First-principles data

crystal; case; theory; remark; E_strain [meV per atom]
fcc lanthanum; biaxially strained by +1% in the (001) plane; PBE; doubtful; 0.785